r²SCAN+rVV10 predicts that Ag_ad on free-standing ML 2H-MoS2 (remark: not checked against measurements) has a binding energy of the free neutral atom to the sheet (positive if bound) of 0.87 eV. rev-vdW-DF2 predicts that In_ad on free-standing ML 2H-MoSe2 (remark: not checked against measurements) has a binding energy of the free neutral atom to the sheet (positive if bound) of 1.17 eV.